Calculated properties

C11H14N2O4 (#4) by r2SCAN+rVV10 => electron effective mass me* at 7° from a 13 m0, me* along b 25 m0, conduction-band effective mass at 7° from the normal to the (001) plane 28 m0
SrPbZn2F8 (I-4) by r2SCAN => electron effective mass in the ab plane 0.94 m0, electron effective mass along c 2.0 m0
Cs2LiScBi2 (Ibam) by r2SCAN+rVV10 => electron effective mass along c 1.4 m0, me* along a 2.2 m0, me* along b 15 m0
manganese molybdenum oxide MnMoO4 (#63) by r2SCAN+U => me* along a 5.6 m0, me* along b 9.7 m0, electron effective mass along c 14 m0